DFT results

Pb₃Zn₃WO₆(PO₄)₂ (P321) by r2SCAN meta-GGA → C11 122 GPa, C12 57.8 GPa, C13 65.8 GPa, C33 141 GPa, C44 30.1 GPa, C14 0.1 GPa